First-principles data

hydroxylated α-Al2O3(0001), with 15.3 bridging OH per nm², band of the rock of CH3 bonded to C (mixed with the C-C stretch of CH3 bonded to C; 2 modes per cell) at the reacting site after the step O-H* + Ru(EtCp)2 → O-Ru(EtCp)* + EtCpH, 1.4 nm² cell
functional: DFT (PBEsol)
remark: not checked against measurements; the product may have lower forms
absolute IR intensity A per cell (E-field perpendicular to the surface): 1.3 km/mol

(0001) surface of β-Si3N4 bearing 6.0 NH2 and 6.0 NH per square nanometer, band of the bend of NH bonded to two Si (mixed with the antisymmetric Si-N stretch of NH bonded to two Si; one mode per cell) at the reacting site after the step N-H* + Hf(OMe)4 → N-Hf(OMe)3* + MeOH, lateral cell size 1.5 nm²
functional: r²SCAN+rVV10
remark: not checked against measurements; the product may have lower forms
absolute IR intensity A per cell (E-field perpendicular to the surface): 12 km/mol

hydroxylated monoclinic HfO2(-111), with 2.3 terminal OH and 2.3 bridging OH per nm², band of the Hf-O stretch of O bonded to Hf and Mo (mixed with the skeletal bend at Mo bonded to four F and three O; symmetric Mo-F stretch of F bonded to Hf and Mo; one mode per cell) at the reacting site after the step O-MoF5* + H2O → O-MoF4(OH)* + HF (earlier: MoF6 binds at O-H and loses F as HF), 1.3 nm² cell
functional: DFT (PBEsol)
remark: not checked against measurements; other bonds also changed, which the equation doesn't show; the product may have lower forms; less sure, as it couples to atoms that were held
absolute IR intensity A per cell (E-field perpendicular to the surface): 21 km/mol

α-cristobalite SiO2(101) with 4.9 single silanols per nm², band of the O-H stretch of weakly hydrogen-bonded OH bonded to Si (3 modes per cell) at the reacting site after the step O-MoCl4* + BEt3 → O-MoEtCl3* + BEt2Cl (earlier: MoCl5 binds at O-H and loses Cl as HCl), 1.6 nm² cell
functional: r²SCAN+rVV10
remark: not checked against measurements; the product may have lower forms
absolute IR intensity A per cell (E-field perpendicular to the surface): 210 km/mol

bare Rh(111), band of the N-N stretch of NH2 bonded to N and Rh (mixed with the wag of NH2 bonded to N and Rh; one mode per cell) at the reacting site after the step N2H4 → NHNH2* + H* (N2H4 dissociates at a bond to H), 1.0 nm² cell
functional: r²SCAN+rVV10
remark: not checked against measurements; the product may have lower forms
absolute IR intensity A per cell (E-field perpendicular to the surface): 2.9 km/mol

H-terminated Si(110) (apart from the reaction site), band of the bend of OH bonded to Si (mixed with the Si-O stretch of OH bonded to Si; motion of the slab's own bonds; one mode per cell) at the reacting site after the step H2O(g) → OH* + H* (at two bonded surface atoms (bare Si and bare Si)), lateral cell size 1.3 nm²
functional: DFT (PBEsol)
remark: not checked against measurements; the product may have lower forms
absolute IR intensity A per cell (E-field perpendicular to the surface): 5.0 km/mol

amorphous InGaZnO4 with 6.9 OH per nm², band of the Ga-O stretch of O bonded to Ga and Mo (mixed with the Mo-O stretch of O bonded to Ga and Mo; one mode per cell) at the reacting site before the step O-MoO2Cl* + H2O → O-MoO2(OH)* + HCl (earlier: MoO2Cl2 binds at O-H and loses Cl as HCl), 1.2 nm² cell
functional: DFT (PBEsol)
remark: not checked against measurements; one small patch, and a learned potential made the glass; less sure, as it couples to atoms that were held
absolute IR intensity A per cell (E-field perpendicular to the surface): 5.7 km/mol

H-terminated Ge(110) (apart from the reaction site), band of the rock of SiH3 bonded to Ge (2 modes per cell) at the reacting site before the step SiH3* → SiH* + H2(g) (at two bonded surface atoms (Ge-SiH3 and Ge-H)), lateral cell size 1.4 nm²
functional: r²SCAN+rVV10
remark: not checked against measurements
absolute IR intensity A per cell (E-field perpendicular to the surface): 1.7 km/mol

bare (110)-oriented Mo, band of the wag of CH2 bonded to C and three Mo (one mode per cell) at the reacting site before the step Et* → CH2=CH2* + H* (earlier: Et is adsorbed alone), lateral cell size 1.1 nm²
functional: DFT (PBEsol)
remark: not checked against measurements
absolute IR intensity A per cell (E-field perpendicular to the surface): 1.0 km/mol

bare (111)-oriented Ir, band of the antisymmetric C-H stretch of CH3 bonded to C (4 modes per cell) at the reacting site before the step ZnEt* → Zn* + Et* (earlier: ZnEt2 dissociates at its bond to Et), lateral cell size 1.0 nm²
functional: r²SCAN+rVV10
remark: not checked against measurements; noisy force constants
absolute IR intensity A per cell (E-field perpendicular to the surface): 29 km/mol

bare (0001)-oriented Ru, band of the umbrella of CH3 bonded to Al (one mode per cell) at the reacting site after the step AlMe3 → AlMe2* + Me*, lateral cell size 1.0 nm²
functional: r²SCAN+rVV10
remark: not checked against measurements; the product may have lower forms
absolute IR intensity A per cell (E-field perpendicular to the surface): 8.6 km/mol

bare (111)-oriented Cu, band of the antisymmetric Cu-O stretch of O bonded to three Cu (2 modes per cell) at the reacting site after the step MoO2Cl2 → MoOCl2* + O*, lateral cell size 0.9 nm²
functional: DFT (PBEsol)
remark: not checked against measurements; the product may have lower forms
absolute IR intensity A per cell (E-field perpendicular to the surface): 0.0 km/mol

uncovered GaN(10-10), band of the rock of CH3 bonded to N (the 2nd highest in wavenumber of 3 such; one mode per cell) at the reacting site after the step SiMe3(NMe2) → SiMe3* + NMe2*, lateral cell size 1.0 nm²
functional: r²SCAN+rVV10
remark: not checked against measurements; the product may have lower forms
absolute IR intensity A per cell (E-field perpendicular to the surface): 0.0 km/mol

bare (111)-oriented Al, band of the antisymmetric deformation of CH3 bonded to Si (mixed with the umbrella of CH3 bonded to N; 7 modes per cell) at the reacting site before the step SiMe3* → SiMe2* + Me* (earlier: SiMe3(NMe2) dissociates at its bond to NMe2), lateral cell size 1.1 nm²
functional: DFT (PBEsol)
remark: not checked against measurements
absolute IR intensity A per cell (E-field perpendicular to the surface): 2.0 km/mol